Computed values

At the DFT (r2SCAN) level, K2PbO3 (P63/mcm) (remark: without LO-TO splitting) shows a top optical phonon of 482 cm-1.
According to r2SCAN+U+rVV10, TlFe2Cl8 (C2/m) (remark: has imaginary modes; without LO-TO splitting) has a top optical phonon of 414 cm-1.